Calculated properties

With r2SCAN meta-GGA, we obtain for CaEuC2O6 (space group No. 11) an energy of formation of -2.39 eV per atom.